Simulation summary

Formula, Symmetry, Case, Theory, Remark, Calculated E_gap [eV], measured
Al5AsGaP5, "P1, No. 1", -, GGA-PBEsol, -, 1.35, -
Ta2CrFeRu2, C2/m, +1.5% uniaxial strain along [100], r²SCAN, doubtful, 0.00, -
AuCa2ClO2, "R-3m, No. 166", "+2% biaxial strain in the (0001) plane, other dimensions held", r²SCAN, -, 3.26, -
C16H6F4N2O2, "P21/c, No. 14", at 6 GPa, r2SCAN+D3(BJ), -, 1.00, -
F6GeTe, "R-3, No. 148", at 10 GPa, PBE0, -, 3.84, -
AlTa2V3, "P4/mmm, No. 123", on the lattice of V3W2Al, r²SCAN, -, 0.00, -
vanadium monoselenide, "P63/mmc, No. 194", "+2% biaxial strain in the (0001) plane, other dimensions held", HSE, not the ground state, 1.39, -
C7H7NO2S4, "P21/c, No. 14", at 2 GPa, HSE06+D3, -, 2.10, -
Cu3Ge4O12Sr, "Im-3, No. 204", on the lattice of SrCu3Sn4O12, HSE, -, 1.92, -
Nb15Al, Pm-3m, -, GGA-PBEsol, -, 0.00, -
HfTiO4, P-421m, "+1% biaxial strain in the (001) plane, other dimensions held", HSE, -, 3.83, "HfTiO4 (orthorhombic, Pbcn): optical gap 3.42 eV (film, annealed, indirect allowed transition, XPS Hf:Ti 0.38:0.62, optical absorption)"
Br5Cs2Rh, "P4/mmm, No. 123", on the lattice of Cs2RhCl5, SCAN+rVV10, -, 0.00, -